Simulation summary

At the B3LYP-D4/C-PCM level, the second transition state in the aqueous cleavage of the Si-Br bond of Si(SiH3)3-Br (a cluster model of silicon after a halogen's etch) by water (6 further explicit waters, in pure water, associative path; at this point: Si-Br breaks and H transfer) shows a Si-Br distance (bond to the leaving group) of 2.979 Å and a magnitude of the imaginary frequency of 394 cm-1.